First-principles data

Calculations on HfGeO₄ (space group C2/m) with DFT (PBEsol) yield a formation energy from the elements of -2.5 eV per atom.
With HSE06 hybrid DFT, we obtain for InGa₃As₂Sb₂ (space group R3m) a formation energy from the elements of -0.3 eV per atom.